DFT results

[harmonic transition-state theory on optB88-vdW//rev-vdW-DF2] reaction Ru(EtCp)(dmpd)* → Ru(CH3C(CH)CHC(CH2)CH3)(EtCp)* + H* on Ru(0001) precovered with 7.5 O per nm², 1.59 nm² cell, dmpd: 2,4-dimethylpentadienyl (remark: the same calculation in rev-vdW-DF2 missed its lab check on clean surfaces' barriers; may be too fast, as any rise to the separated fragments isn't counted): 200 °C forward rate constant, log10(k/s⁻¹) = 5.9, 300 °C forward rate constant, log10(k/s⁻¹) = 7.1, 400 °C forward rate constant, log10(k/s⁻¹) = 8.1
[harmonic transition-state theory on RPBE//rev-vdW-DF2] elementary step CHCC* + * → CH* + C2* on Mo(110): 200 °C forward rate constant, log10(k/s⁻¹) = 8.3, 300 °C forward rate constant, log10(k/s⁻¹) = 9.2, 400 °C forward rate constant, log10(k/s⁻¹) = 9.8, log10 of the reverse rate constant in s⁻¹ at 300 °C, per site at unit coverages = 1.0